Calculated properties

formula, space group, system, theory, result
Sr3Ca3As4P2, "P-62m, #189", -, r2SCAN+rVV10, centroid of the Sr-projected phonon DOS 125 cm-1; centroid of the Ca-projected phonon DOS 171 cm-1; centroid of the As-projected phonon DOS 140 cm-1; centroid of the P-projected phonon DOS 224 cm-1
IrIn2, "Fddd, #70", -, PBEsol+SOC, ħω_p 3.8 eV; ⟨v_F²⟩^(1/2) 0.43 ×10⁶ m/s; electronic density of states N(EF) for both spin directions 0.57 per eV per atom; λe-ph 0.66; transport EPC parameter 0.66; energy below which phonons contribute 50% of the transport coupling constant λtr 9.0 meV
Al2SeS2, "I41md, #109", electron carriers, HSE06+SOC, maximum PF/τ at 300 K 2.5 ×10¹⁰ W/(m K² s); maximum PF/τ at 600 K 8.7 ×10¹⁰ W/(m K² s); maximum PF/τ at 900 K 17 ×10¹⁰ W/(m K² s)
K3GdSi2O7, "P63/mcm, #193", -, r²SCAN, centroid of the K-projected phonon DOS 123 cm-1; centroid of the Gd-projected phonon DOS 146 cm-1; centroid of the Si-projected phonon DOS 593 cm-1; centroid of the O-projected phonon DOS 445 cm-1
Cs4K2CuSi2O8, "P42/mnm, #136", temp. 300 K, r²SCAN, lattice contribution to the thermal conductivity along a within one grain of size 100 nm 0.81 W/m-K; grain-interior phonon thermal conductivity parallel to b at 100 nm grain size 0.81 W/m-K; intragranular κ_lat along the c axis (grain size 100 nm) 0.91 W/m-K
BaCaMgAs2, "Cmc21, #36", -, HSE, high-frequency relative permittivity 7.95; refractive index 2.82; Δn 0.034; sub-gap reflectivity R 0.227; electronic polarizability αe 23.3 Å³ per formula unit
Ag2O3, "Fdd2, #43", electron carriers, HSE06+SOC, maximum PF/τ at 300 K 13 ×10¹⁰ W/(m K² s); maximum PF/τ at 600 K 29 ×10¹⁰ W/(m K² s); maximum PF/τ at 900 K 42 ×10¹⁰ W/(m K² s)
GeNb3S6, "P63/mcm, #193", -, HSE06+SOC, "S (undoped, 300 K) 10 μV/K; S (undoped, 600 K) 21 μV/K; S (undoped, 900 K) 31 μV/K"